Compound	Symmetry	Functional	Remark	ΔE vs. C222 order [meV atom⁻¹]
In3P2As	C2221	LDA	doubtful: it includes the strain energy of another functional's geometry	-1.121